Calculated properties

* FeNi6Pt in No. 123, +2% uniaxial deformation along [110]: DFT (PBE) lattice parameter a 3.645 Å, c-axis length 7.085 Å, crystal density 10.64 g/cm^3, ⟨d_NN⟩ 2.504 Å, shortest Fe–neighbor distance in the first coordination shell 2.488 Å, largest Fe–ligand distance in the first coordination shell 2.603 Å
* Br2MnN2V in No. 187, ε_biax = +1.5% in the (0001) plane: rev-vdW-DF2 lattice parameter a 3.365 Å, c-axis length 10.71 Å, crystal density 4.644 g/cm^3, ⟨d_NN⟩ 2.131 Å, shortest Br–neighbor distance in the first coordination shell 2.615 Å, largest Br–ligand distance in the first coordination shell 2.615 Å